Computed values

Calculations on gaseous Ni(MeCp)H (name: hydrido(methylcyclopentadienyl)nickel) with CCSD(T)//ωB97X-D3(BJ) (remark: not checked against measurements) yield a vertical IP of 8.11 eV, an E(neutral) − E(anion) with both at the neutral equilibrium geometry of 1.19 eV, an AEA of 1.24 eV and a negative-ion vertical detachment energy of 1.69 eV.
With PBEsol on r2SCAN+rVV10 geometries, we obtain for (0001)-oriented wurtzite Zn0.67Mg0.33O between short-circuited titanium-terminated TiC(111) electrodes (8 cation monolayers, zigzag-chain minority-cation order, rs-TiC epitaxially strained to the film, single-domain state) (remark: the same calculation in r2SCAN+rVV10 missed its lab check; the electrode is strained by up to 6.1%; an interface reacted; carriers spilled into the film in r2SCAN+rVV10, so barriers and fields reflect a pinned band edge, not the interface; includes any change in the interface's bonding) a switching-induced shift of the electron injection barrier (P away from minus toward the electrode) of -0.97 eV.
With r2SCAN on r2SCAN+rVV10 geometries, we obtain for a Fe atom (in C5H5FeO3; bonded to 3 C, and to 2 O of the surface) of the adsorbed product of the step O-Fe(C5H5)* + O3 → O-Fe(C5H5O3)* (earlier: FeCp2 binds at O-H and loses Cp as CpH) on α-cristobalite SiO2(101) with 4.9 single silanols per nm² (coverage 0.61 per nm²) (remark: the product may have lower forms; less sure, as electrons probably drifted into a level that the hole pulls down) a net Bader charge of the core-ionized iron atom, core-hole charge included of 1.15 e, a local spin magnetic moment on Fe in the core-hole state of 1.88 μ_B and an adsorbate's uptake of Bader electrons in response to core ionisation (overstates the charge transfer) of 0.26.
With DLPNO-CCSD(T)/CBS//B3LYP-D4 plus ωB97M-V/SMD solvation, we obtain for the wet-etch reaction in which aqueous HF2⁻ breaks the Si-Si bond of silicon modeled as a SiH2(SiH3)-SiH3 cluster (1 extra explicit H2O, 1 M etchant, associative mechanism) (remark: this method missed its lab check; with so few waters the separated reactants lie too high, so the etchant seems too reactive) a ΔGRC relative to isolated reactants (T = 25 °C) of 35.8 kJ mol⁻¹, a Gibbs free energy of the first transition state (Si-F bond formation) relative to the separated reactants at 25 °C of 75.3 kJ mol⁻¹, a relative Gibbs energy of the intermediate adduct (25 °C, separated reactants taken as zero) of 70.5 kJ mol⁻¹, a Gibbs free energy of TS2 (Si–Si cleavage with 2 H transfers) relative to the separated reactants at 25 °C of 122.7 kJ mol⁻¹ and a free energy of the product complex with respect to the isolated reactants at 25 °C of -59.3 kJ mol⁻¹.
With RPBE//rev-vdW-DF2, we obtain for IrF4 adsorbed on the Ir (100) facet (remark: the same calculation in rev-vdW-DF2 missed its lab check on binding energies) a free energy of adsorption with harmonic vibrational contributions at 200 °C and 10 Pa of -0.25 eV, a free energy of adsorption with harmonic vibrational contributions at 300 °C and 10 Pa of 0.02 eV and a free energy of adsorption with harmonic vibrational contributions at 400 °C and 10 Pa of 0.29 eV.
Calculations on a Cl atom (bonded to Hf) of intact adsorbed HfCl4 on hydroxylated anatase TiO2(001) surface (4.7 terminal OH/nm²) (adsorbate coverage of 0.78 per nm²) with r2SCAN ΔSCF on r2SCAN+rVV10 geometries (remark: its lab check passed, but had no case like this; the real surface's full reconstruction is left out) yield a Cl 2p3/2 BE (vs. E_vac of the adsorbate-free surface, one-point calibration to experiment) of 204.14 eV.
With r2SCAN on HSE06 geometries, we obtain for an Al_Hf-Ti_Hf pair in monoclinic hafnium oxide (charge 0, spin 1/2, about C1 symmetry, nucleus: Hf with 7 O at 2.02 to 2.26 Å, 2.26 Å from the atom with the most spin) (remark: a lower, rearranged state exists; the isotropic part lacks core polarization) an A_iso(¹⁷⁷Hf) of -16.8 MHz and an axial part (A∥ − A_iso)/2 of the ¹⁷⁷Hf hyperfine tensor of -0.81 MHz.
With TASK, we obtain for a regular As-As bond with an added O atom near the Al2O3/As-terminated In0.5Ga0.5As(001) interface (top interface Al2O3/In0.5Ga0.5As(001) with As termination, no. 1, 1.2 Å on the In0.5Ga0.5As side) (remark: one site in one model; one charge is only metastable; the same calculation in HSE06 missed its lab check) a trap energy ET − EV for the +2/+1 transition, with respect to the In0.5Ga0.5As valence band of -0.37 eV.
With LAK on r2SCAN geometries, we obtain for a Ga atom (bonded to 4 O; 2.77 Å from the defect) at an O vacancy holding two H (charge +2; as one H on metal and a hydroxyl; the missing O was bonded to 2 Ga and 1 Zn; nearest metals Ga at 1.8 Å, Zn at 1.9 Å, Ga at 2.8 Å, Ga at 3.2 Å and In at 3.5 Å) in amorphous InGaZnO_x (In/Ga/Zn molar ratio 10/1/1) (remark: such values missed their lab check; a learned potential made the glass; the sign means little, as η is near 1) a C_Q (e²qQ/h) of ⁷¹Ga of -17.8 MHz.
Calculations on one In atom on free-standing monolayer 1H-WSe2 with a vacancy of one W and three of its Se neighbours (cut from the upper face) with rev-vdW-DF2 on r2SCAN+rVV10 geometries (remark: the same calculation in r2SCAN+rVV10 missed its lab check) yield a lowest-energy-site energy with respect to an adatom on the pristine monolayer of -1.43 eV and a transition-state energy of through-layer migration, adatom on the pristine layer as reference of -0.91 eV.
With r2SCAN, we obtain for an added chlorine atom in amorphous W2N (in one cell, at the highest saddle of the easiest endless path, with nearby atoms W 2.40, W 2.47, W 2.49, N 2.57, W 2.57, N 2.62, N 2.66, W 2.71, W 2.95 Å away) (remark: a learned potential made the glass; no mode is imaginary here, as the unstable one also moves the host) a lowest of the three normal-mode frequencies of chlorine in a rigid host of 194 1/cm, a second-highest of the three vibrational frequencies of Cl in the frozen host of 297 1/cm and a highest of the three Cl vibrational frequencies with host atoms fixed of 365 1/cm.
With LC-ωPBE-D3(BJ)/SMD//B3LYP-D4, we obtain for the aqueous cleavage of the Ge-Si bond of Ge(SiH3)(OH)F-SiH3 (a cluster model of SiGe) by F⁻ (3 further explicit waters, etchant at 1 mol/L, associative path) (remark: this method missed its lab check; the change with temperature is unreliable; B3LYP-D4 and ωB97M-V disagree, so the saddle may be misplaced; ωB97M-V's barriers for Ge and SiGe are far above those from measured etch rates) a log10 of the reaction rate per bond in 1/s from the Eyring equation at 80 °C with 1 M etchant of -10.6.